{"formula": "a-InZnO (In:Zn = 1:3)", "case": "O atom (of those within 4 Å) whose 1s level changes most at an O vacancy (charge +2)", "xc": "r2SCAN ΔSCF", "remark": "not checked against measurements; a learned potential made the glass; some sites include a lasting rearrangement of the glass", "scatter (1σ) of the core-level O 1s binding-energy shift (over 34 sites) [eV]": 0.37}
{"formula": "cyclo[CH(SiI)CHCHCHCH]* dissociation to (Cp)* and SiI* over Si-terminated C49 TiSi2(021) (indexed with a < c < b)", "xc": "r2SCAN+rVV10//rev-vdW-DF2", "remark": "not checked against measurements", "reaction energy (each species adsorbed separately) [eV]": 0.06}
{"formula": "gas-phase dissociative electron attachment e⁻ + SnCl3(OEt) → SnCl3⁻ + OEt", "xc": "CCSD(T)//ωB97X-D3(BJ)", "remark": "not checked against measurements; a structure keeps a stray imaginary mode", "thermochemical threshold energy at 0 K [eV]": -0.88}
{"formula": "clean rutile GeO2(110)", "case": "ordered monolayer of the alcohol C12H26O (R-OH → RO* + H*, R = dodecyl, H* on a surface anion), 3.74 molecules/nm², 2 per cell", "xc": "r2SCAN+rVV10 on rev-vdW-DF2 geometries", "remark": "not checked against measurements; sensitive to the slab's thickness; protons moved, so the layer isn't quite the equation's product", "reaction energy per molecule (from the uncoated surface and the gas, negative if favourable) [eV]": -2.59}
{"formula": "a-InGaO (In:Ga = 1:5)", "case": "Ga atom (neighbours O at 1.86, 1.88, 1.90, 1.97 and 2.00 Å; nearest metal Ga at 2.85 Å; 5.46 Å from the defect) at an O vacancy (charge +1; the missing O was bonded to 1 In and 2 Ga; nearest metals In at 2.1 Å, Ga at 2.2 Å, Ga at 2.4 Å, Ga at 2.8 Å and Ga at 2.8 Å)", "xc": "LAK on r2SCAN geometries", "remark": "not checked against measurements; a learned potential made the glass; the isotropic part lacks core polarization; this form is never the stable one in HSE06", "isotropic ⁶⁹Ga hyperfine coupling [MHz]": 43.1, "principal ⁶⁹Ga hyperfine value (smallest in size) [MHz]": 40.7, "principal ⁶⁹Ga hyperfine value (middle in size) [MHz]": 41.0, "principal ⁶⁹Ga hyperfine value (largest in size) [MHz]": 47.5}
{"formula": "bare monoclinic ZrO2(-111)", "case": "N atom (bonded to 3 C, and to Zr of the surface) of intact adsorbed NMe3, coverage 0.75 per nm²", "xc": "r2SCAN+rVV10", "shortest bond length N-C [Å]": 1.47, "longest bond length N-C [Å]": 1.48, "bond length N-Zr (to the surface) [Å]": 2.53, "height above the adsorbate-free surface's top heavy atom [Å]": 1.2}
{"formula": "the reaction Al(C2H5)3* → Al(C2H5)2* + C2H5* on Al-terminated RuAl(100) precovered with 5.6 Cl per nm²", "case": "1.07 nm² cell", "xc": "rev-vdW-DF2", "remark": "this method missed its lab check on clean surfaces' barriers; the search may have missed a lower arrangement of the layer; any barrier to entering the layer is left out", "energy of the transition state relative to the gas-phase reactant [eV]": -1.46}
{"formula": "gas-phase reaction MoO2(acac)2 + cyclo[NHSiH2NHSiH2] → MoO2(NHSiH2NHSiH2OC(CH3)(CHC(O)(CH3)))(acac)", "case": "second reactant: a molecular model of a silazane ring of two Si; surface modeled: silicon nitride; acac: acetylacetonate", "xc": "PBE0-D3(BJ)//ωB97X-D3(BJ)", "remark": "not checked against measurements; a structure keeps a stray imaginary mode", "reaction enthalpy at 298 K [kJ/mol]": -73.5}
{"formula": "Ge(100)-p(2×2) + 6.3 I/nm², adsorbed on the bare buckled-dimer surface", "case": "removal of one surface atom as GeI(g), in-plane supercell area: 1.28 nm2", "xc": "HSE06//r2SCAN+rVV10", "remark": "not checked against measurements; an upper bound", "removal energy (at the easiest site found, with any ligands taken from the surface) [eV]": 3.81}
{"formula": "bixbyite Y2O3", "case": "Ca–N complex (Ca(Y)–N(O)), defect charge -1, S = 1/2, Y position (6 × O, d_avg = 2.28 Å), ~C1 point symmetry", "xc": "PBEsol on HSE06 geometries", "net spin on all the Ca atoms [electrons]": 0.03, "net spin on all the N atoms [electrons]": 0.81, "net spin on all the O atoms [electrons]": 0.16, "net spin on all the Y atoms [electrons]": 0.00}
{"formula": "amorphous SiO2 with 4.1 Si-CH3 per nm²", "case": "one impact of a neutral 25 eV Kr atom, incident along the normal, aimed at a point 0.1 Å from the highest Si atom, on a line that passes 1.28 Å from H 1.7 Å above the top and 1.40 Å from C 0.8 Å above the top, slab at 0 K, at the moment of the greatest force on the projectile", "xc": "RPBE on r2SCAN geometries", "remark": "not checked against measurements; one trajectory, not a mean; a learned potential made the glass", "potential energy (relative to the slab at rest and the projectile far away) [eV]": 12.09}
{"formula": "clean W(110)", "case": "Ti atom (in ClTi; bonded to Cl, and to 4 W of the surface) of the adsorbed product of the step TiCl2* → TiCl* + Cl* (earlier: TiCl4 dissociates at its bond to Cl, then the fragment gives Cl to the face), surface coverage 0.88 nm⁻²", "xc": "r2SCAN ΔSCF on r2SCAN+rVV10 geometries", "remark": "not checked against measurements; the product may have lower forms; less sure for a transition metal in a compound", "core-level Ti 2p3/2 binding-energy shift (relative to Ti bonded to 4 Cl in gaseous TiCl4, after adding the adsorbate-free surface's work function) [eV]": -6.17, "initial-state part of the Ti 2p3/2 shift (relative to Ti bonded to 4 Cl in gaseous TiCl4, after adding the adsorbate-free surface's work function) [eV]": -2.47, "final-state (screening) part of the Ti 2p3/2 shift (relative to Ti bonded to 4 Cl in gaseous TiCl4, after adding the adsorbate-free surface's work function) [eV]": -3.70}